DFT results

* Mg₂Sn(111)/InP(110): r²SCAN+rVV10 with HSE06 band edges valence offset (film less substrate) 1.15 eV, conduction offset (film less substrate) -0.192 eV
* TiSi₂(001) [Cmcm]/CdGeAs₂(110) interface: r²SCAN+rVV10 shortest distance across 2.30 Å, interface dipole 0.117 eV
* Cu(100)/AgLaOS(001) interface, lattice match 2: r²SCAN+rVV10 shortest distance across 2.50 Å
* P-6m2 MoP(10-10) on Fm-3m Ag(100): r²SCAN+rVV10 work of separation 1.88 J/m², shortest distance across 2.39 Å, contact potential 1.09 eV
* Cs2HfTe3O12 [R-3m], (10-11) surface: DFT (r2SCAN) surface energy 1.1 J/m²
* CsS(011) with an Au(111) overlayer: r²SCAN+rVV10 with HSE06 band edges (remark: this method failed a lab check: a barrier's change between two metals on one substrate) electron barrier 2.26 eV, hole barrier 0.441 eV
* Au(111)/CaMgC₂O₆(213̄4) interface: r²SCAN+rVV10 (remark: this method failed a lab check: work of separation) work of separation 0.528 J/m²
* AlAs/ZnCdS (Zn content 68.75%) heterojunction on a (110) GaAs substrate: HSE06 + SOC hole barrier from the first layer into the second 1.08 eV, theoretical first layer's gap 1.97 eV, theoretical second layer's gap 2.57 eV
* ScPtSb(110)/GaSb(110): r²SCAN+rVV10 with HSE06 band edges valence offset (film less substrate) 0.747 eV, conduction offset (film less substrate) 0.909 eV
* 1T-TaSe₂/single-layer SnS₂: r²SCAN+rVV10 with HSE06 band edges (remark: this method failed a lab check: a barrier's change between two contacts, against spectra) electron barrier 0.297 eV, hole barrier 2.17 eV
* Pd(100)/BaHfN₂(001) interface: r²SCAN+rVV10 shortest distance across 2.12 Å, interface dipole 3.68 eV
* Pnnm PtO2(010) on F-43m BN(110): r²SCAN+rVV10 with HSE06 band edges valence offset (film less substrate) 0.391 eV, conduction offset (film less substrate) -3.29 eV
* B₆P(011̄2)/Si(110): r²SCAN+rVV10 with HSE06 band edges valence offset (film less substrate) -1.54 eV, conduction offset (film less substrate) 0.543 eV
* Pr₂O₂Te(103) with a MoSi₂(110) overlayer, lattice match 2: r²SCAN+rVV10 with HSE06 band edges (remark: this method failed a lab check: a barrier's change between two metals on one substrate; 4f levels left out) electron barrier 0.906 eV, hole barrier 1.34 eV
* bilayer with PtSe₂ on top of WSe₂: r²SCAN+rVV10 with HSE06 band edges (remark: this method failed a lab check: barrier for holes) hole barrier from the lower sheet into the upper 0.549 eV
* C-type Pr₂O₃(110)/GaP(110): r²SCAN+rVV10 with HSE06 band edges (remark: 4f levels left out) valence offset (film less substrate) -2.60 eV, conduction offset (film less substrate) 0.232 eV
* SrTe(100)/monoclinic ZrO₂(111̄) interface: r²SCAN+rVV10 work of separation 0.611 J/m², shortest distance across 2.44 Å, interface dipole -0.273 eV
* P4/mmm TiAl(110) on C2/m As2Te3(100): r²SCAN+rVV10 with HSE06 band edges (remark: this method failed a lab check: a barrier's change between two metals on one substrate) electron barrier 0.256 eV, hole barrier 0.409 eV
* InGaP₂(110) contacted by TaN: r²SCAN with HSE06 band edges (remark: this method failed a lab check: a barrier's change between two contacts on one III–V crystal; this method failed a lab check: a barrier's change between two nitrides or other such compounds on Si or Ge) electron barrier 0.698 eV, hole barrier 1.04 eV
* Ti₃Si in contact with a-HfO₂: DFT (r2SCAN) (remark: a learned potential made the glass; this method failed a lab check: effective work function on HfO₂) effective work function 3.60 eV
* TaN(101̄0) [P6̄m2]/PdTe(101̄0) interface: r²SCAN+rVV10 work of separation 0.456 J/m², shortest distance across 3.18 Å, contact potential 0.585 eV
* Pd₃Sn(111)/Sb₂Te₃(0001) interface: r²SCAN+rVV10 (remark: this method failed a lab check: work of separation) work of separation 1.01 J/m²
* MoTi on amorphous SiO2: DFT (r2SCAN) (remark: a learned potential made the glass) effective work function 3.86 eV, work function of the parted electrode 3.61 eV, unrelaxed work of separation 2.85 J/m²
* AlP(110) with a PtIn₂(110) overlayer: r²SCAN+rVV10 with HSE06 band edges (remark: this method failed a lab check: a barrier's change between two metals on one substrate) electron barrier 0.840 eV, hole barrier 1.43 eV